Task: estimate the PBE result for TlSr2AsCl2 (P-6m2, No. 187).
Answer: atomic volume 33.6 Å³ per atom

Q: What does PBE give for ordered MnS0.5Te0.5 (P3m1, No. 156) (at 1.5 GPa)?
A: The magnetic moment is 2.42 μB/atom.